We ran r2SCAN on MnMg₂LaN₄ in Pmn2₁ and found that its first-order pressure coefficient of the electronic gap is 5.8 meV/GPa, its calculated band gap volume deformation potential is -0.69 eV, its calculated volume deformation potential of the minimum direct band gap is -1.23 eV, its d ln M/d ln V is 0.29 and its bulk modulus of elasticity is 120 GPa. We ran r²SCAN+rVV10 on C10H16Cl2N4 in C2/c and found that its first-order pressure coefficient of the electronic gap is -67.9 meV/GPa, its calculated band gap volume deformation potential is 0.92 eV, its calculated volume deformation potential of the minimum direct band gap is 0.74 eV and its bulk modulus of elasticity is 13.6 GPa. When NiGeS in Pca21 is calculated with r2SCAN, the first-order pressure coefficient of the electronic gap is -3.6 meV/GPa, the calculated band gap volume deformation potential is 0.45 eV, the calculated volume deformation potential of the minimum direct band gap is 0.41 eV and the bulk modulus of elasticity is 125 GPa. When Mg6ZnFeO8 in Cmmm is calculated with r²SCAN+U, the first-order pressure coefficient of the electronic gap is 32.7 meV/GPa, the calculated band gap volume deformation potential is -5.62 eV, the d ln M/d ln V is 0.08 and the bulk modulus of elasticity is 172 GPa. When IrTaSe₄ in Cm is calculated with r²SCAN+rVV10, the first-order pressure coefficient of the electronic gap is -58.8 meV/GPa, the calculated band gap volume deformation potential is 2.03 eV, the calculated volume deformation potential of the minimum direct band gap is 2.56 eV and the bulk modulus of elasticity is 34.6 GPa. When TbCsSiS₄ in P2₁2₁2₁ is calculated with r²SCAN+rVV10 (remark: 4f levels left out), the first-order pressure coefficient of the electronic gap is -34.6 meV/GPa, the calculated band gap volume deformation potential is 0.97 eV, the calculated volume deformation potential of the minimum direct band gap is 1.10 eV and the bulk modulus of elasticity is 27.9 GPa. Measurements on BaO (6-coordinated, Fm-3m) find a bulk modulus of 66.2 GPa. When B8 BaO is calculated with r2SCAN, the first-order pressure coefficient of the electronic gap is 10.4 meV/GPa, the calculated band gap volume deformation potential is -0.77 eV, the calculated volume deformation potential of the minimum direct band gap is 0.18 eV and the bulk modulus of elasticity is 74.4 GPa. When K2Zr(IO3)6 in R-3 is calculated with r2SCAN, the first-order pressure coefficient of the electronic gap is -69.6 meV/GPa, the calculated band gap volume deformation potential is 1.87 eV, the calculated volume deformation potential of the minimum direct band gap is 0.79 eV and the bulk modulus of elasticity is 26.9 GPa. When Sc₂Sr₂O₅ in P4/mmm is calculated with r2SCAN, the first-order pressure coefficient of the electronic gap is 9.3 meV/GPa, the calculated band gap volume deformation potential is -1.11 eV, the calculated volume deformation potential of the minimum direct band gap is -1.11 eV and the bulk modulus of elasticity is 119 GPa. When Sm₄Na₅Si₄O₁₆F in I-4 is calculated with r2SCAN (remark: 4f levels left out), the first-order pressure coefficient of the electronic gap is 60.9 meV/GPa, the calculated band gap volume deformation potential is -6.66 eV, the calculated volume deformation potential of the minimum direct band gap is -6.76 eV and the bulk modulus of elasticity is 109 GPa. When BiAlNi₂Hf₂ in I-42d is calculated with r2SCAN, the first-order pressure coefficient of the electronic gap is 7.6 meV/GPa, the calculated band gap volume deformation potential is -0.98 eV, the calculated volume deformation potential of the minimum direct band gap is -0.98 eV and the bulk modulus of elasticity is 130 GPa. We ran r²SCAN+rVV10 on C4H8CaO10P2 in P2/c and found that its first-order pressure coefficient of the electronic gap is -37.5 meV/GPa, its calculated band gap volume deformation potential is 1.01 eV, its calculated volume deformation potential of the minimum direct band gap is 0.78 eV and its bulk modulus of elasticity is 27.0 GPa. We ran r²SCAN+rVV10 on PdS₂ in C2/m and found that its first-order pressure coefficient of the electronic gap is -133 meV/GPa, its calculated band gap volume deformation potential is 4.48 eV, its calculated volume deformation potential of the minimum direct band gap is 5.13 eV and its bulk modulus of elasticity is 33.8 GPa. We ran r²SCAN+U on SnMn₃O₆ in Pc and found that its first-order pressure coefficient of the electronic gap is -7.1 meV/GPa, its calculated band gap volume deformation potential is 1.00 eV, its calculated volume deformation potential of the minimum direct band gap is 0.90 eV, its d ln M/d ln V is 0.19 and its bulk modulus of elasticity is 140 GPa. When BPS₄ in I222 is calculated with r²SCAN+rVV10, the first-order pressure coefficient of the electronic gap is -170 meV/GPa, the calculated band gap volume deformation potential is 2.25 eV, the calculated volume deformation potential of the minimum direct band gap is 2.12 eV and the bulk modulus of elasticity is 13.2 GPa. When IrCa₃O₆ in P2₁/c is calculated with r2SCAN, the first-order pressure coefficient of the electronic gap is -8.3 meV/GPa, the calculated band gap volume deformation potential is 1.07 eV, the calculated volume deformation potential of the minimum direct band gap is 1.05 eV, the d ln M/d ln V is 0.10 and the bulk modulus of elasticity is 129 GPa.